At the ωB97M-V/SMD//B3LYP-D4 level, the second intermediate in the aqueous cleavage of the Si-Si bond of Si(OH)3-SiF3 (a cluster model of silicon) by water (3 further explicit waters, in pure water, associative path; at this point: with the bond broken and a new group on the center) shows an IAO partial charge of the central Si of 1.95 e and a partial charge on the leaving silicon from intrinsic atomic orbital analysis of 1.05 e. According to ωB97M-V/SMD//B3LYP-D4, the second intermediate in the aqueous cleavage of the Si-Si bond of SiH2F-SiH3 (a cluster model of silicon) by water (helped by NH3) (3 further explicit waters, etchant at 1 mol/L, associative path; at this point: with the bond broken and a new group on the center) has an IAO partial charge of the central Si of 1.42 e, a partial charge on the leaving silicon from intrinsic atomic orbital analysis of -0.19 e and a Wiberg bond order of the new Si–O bond of 0.83. At the ωB97M-V/SMD//B3LYP-D4 level, the second intermediate in the aqueous cleavage of the Si-Si bond of SiF3-SiH3 (a cluster model of silicon) by OH⁻ with N(CH3)4⁺ (3 further explicit waters, etchant at 1 mol/L, its parts already together, associative path; at this point: with the bond broken and a new group on the center) shows an IAO partial charge of the central Si of 2.11 e, a partial charge on the leaving silicon from intrinsic atomic orbital analysis of -0.30 e and a Wiberg bond order of the new Si–O bond of 0.90. At the ωB97M-V/SMD//B3LYP-D4 level, the second intermediate (Int2) in aqueous OH⁻ cleavage of the Si-Si bond in the Si(SiH3)(OH)2-SiH3 silicon cluster model (6 further explicit waters, etchant at 1 mol/L, associative path; at this point: with the bond broken and a new group on the center) shows an IAO partial charge of the central Si of 1.51 e and a partial charge on the leaving silicon from intrinsic atomic orbital analysis of -0.27 e. At the ωB97M-V/SMD//B3LYP-D4 level, the fourth transition state in the aqueous cleavage of the Si-H bond of SiH(NH2)2-H (a cluster model of hydrogen-rich nitride or polysilazane) by HF2⁻ (3 further explicit waters, etchant at 1 mol/L, associative path; at this point: H transfer) shows an IAO partial charge of the central Si of 1.64 e and a partial charge on the leaving hydrogen from intrinsic atomic orbital analysis of -0.58 e.